Calculated properties

formula	symmetry	case	theory	formation energy [eV]
Hf₆TiN₇	R3̄	neutral H interstitial defect, vs. pure elements, 28 atoms/cell	PET-OMAD-S (machine-learned potential)	1.5